tetragonal TiNbN2 in P4/mmm, (001) plane strained biaxially by +1.6% by HSE06 => average volume per atom 10.2 Å^3/atom
orthorhombic TaVIr10 in Imm2 by r²SCAN => average volume per atom 14.4 Å^3/atom